1. reaction NCO⁺(g) → CO(g) + N⁺(g), parent molecule: the neutral radical of the isocyanato ligand: ωB97M-V//ωB97X-D3(BJ) (remark: not checked against measurements) D(0 K) 5.36 eV
2. the gas-phase dissociative ionization e⁻ + RhCp(OH2) → RhCp + H2O⁺ + 2 e⁻: ωB97M-V//ωB97X-D3(BJ) (remark: not checked against measurements) 0 K thermochemical limit for the reaction 13.01 eV
3. CH3CCHC adsorbed on Ni/Si-terminated NiSi(010) (axes b < a < c): r2SCAN+rVV10//rev-vdW-DF2 (remark: the same calculation in rev-vdW-DF2 missed its lab check) formation energy referenced to gas-phase CH<sub>4</sub> and H<sub>2</sub> 3.82 eV
4. reaction TaH<sub>2</sub>F(g) + e⁻ → TaHF⁺(g) + H(g) + 2e⁻: B2GP-PLYP-D3(BJ)//ωB97X-D3(BJ) (remark: not checked against measurements) 0 K thermochemical limit for the reaction 10.77 eV
5. step in which surface-bound Al(CH<sub>3</sub>CH(CH<sub>2</sub>)CH<sub>3</sub>)3 and NiCl<sub>2</sub> react to leave Al(CH<sub>3</sub>CH(CH<sub>2</sub>)CH<sub>3</sub>)3Cl and NiCl bound to the (110) face of NiAl terminated by aluminum and nickel: rev-vdW-DF2 (remark: this method missed its lab check; DFT didn't follow the whole path) activation energy relative to the separately adsorbed reactants 0.75 eV
6. ScSi (Cmcm, no. 63), (110) face, outer planes as cut: Si/Si/Sc/Sc at depths of 0.0/0.6/1.6/2.7 Å, axes: 4.0 × 9.9 × 3.7 Å: r2SCAN+rVV10//rev-vdW-DF2 (remark: not checked against measurements) E<sub>vac</sub> − E<sub>F</sub> 5.0 eV
7. the reaction 8 Al(CH3CH(CH2)CH3)3(g) + TaI5(g) → Al3Ta(s) + 5 Al(CH3CH(CH2)CH3)2I(g) + 14 CH3C(CH2)CH3(g) + 7 H2(g): r2SCAN+rVV10//rev-vdW-DF2 (remark: this method missed its lab check, putting depositions too far uphill) electronic energy of reaction 7.29 eV, free energy change of the reaction at 200 °C, 1 bar of each gas -6.88 eV, free energy change of the reaction at 300 °C, 1 bar of each gas -9.42 eV, free energy change of the reaction at 400 °C, 1 bar of each gas -11.96 eV
8. the reaction ScCp2Cl* + AlI2* → ScCp2* + AlClI2* on Al/Sc-terminated Al3Sc(111): harmonic transition-state theory on rev-vdW-DF2 (remark: this method missed its lab check on barriers) log10(k<sub>f</sub>/s⁻¹) at 200 °C, per site at unit coverages 9.3, log10(k<sub>f</sub>/s⁻¹) at 300 °C, per site at unit coverages 9.9, log10(k<sub>f</sub>/s⁻¹) at 400 °C, per site at unit coverages 10.3, log10 of the reverse rate constant in s⁻¹ at 300 °C, per site at unit coverages 9.8
9. polar orthorhombic ZrO<sub>2</sub> (space group 29) with cation-site Ba at 3.12% and compensating O vacancies on 1.56% of the O sublattice, (001)-oriented film at -2% epitaxial strain, biaxial, one Zr<sub>31</sub>BaO<sub>63</sub> special quasirandom structure, uniform switching in which polar layers become spacers and vice versa: HSE06 on r2SCAN+rVV10 geometries theoretical VBM–CBM gap (at the transition state) 5.3 eV
10. Au<sub>3</sub>GeSr (P4/nmm, no. 129), DFT-r2SCAN optimised crystal structure: PBEsol ballistic conductance per unit area across the (001) plane 0.562 ×10¹⁵ S/m², ballistic conductance per unit area across the (100) plane 0.515 ×10¹⁵ S/m², ballistic conductance per unit area across the (110) plane 0.443 ×10¹⁵ S/m², ballistic conductance per unit area across the (101) plane 0.586 ×10¹⁵ S/m², ballistic conductance per unit area across the (111) plane 0.549 ×10¹⁵ S/m²
11. amorphous SiO<sub>2</sub> slab terminated with OH at an areal density of 4.1 nm⁻², etch step (*O)3Si(OH) + H2O(g) → (*O)2Si(OH)2 + *OH (H2O breaking the Si-O back bond, with a neighbouring group of the surface as the proton's relay), initial coordination shell of the reacting Si: 4 O at 1.59, 1.62, 1.64 and 1.65 Å, scissile bond 1.65 Å, supercell area 1.45 nm²: transition-state theory on HSE06-D3(BJ)//r2SCAN+rVV10 with a CCSD(T) cluster correction (remark: r2SCAN+rVV10 missed its lab check on barriers; a higher saddle may lie on the way; one patch of a glass that a learned potential made; one site of one small amorphous model; the surface is metastable, as it has a lower form) log base 10 of the number of barrier crossings per second per open site from the gas at 25 °C and 1 Torr -16.4, log base 10 of the number of barrier crossings per second per open site from the gas at 250 °C and 1 Torr -8.9, log base 10 of the number of barrier crossings per second per open site from the gas at 600 °C and 1 Torr -4.7, log₁₀[k(25 °C)/s⁻¹] for reaction from the adsorbed complex -15.4, log₁₀[k(250 °C)/s⁻¹] for reaction from the adsorbed complex -3.8, log₁₀[k(600 °C)/s⁻¹] for reaction from the adsorbed complex 2.3
12. (212) twin boundary of C11b-structured WSi<sub>2</sub>: r2SCAN minimum Si–Si separation 2.35 Å, nearest-neighbor Si-W distance (shortest) 2.45 Å, minimum W–W separation 2.75 Å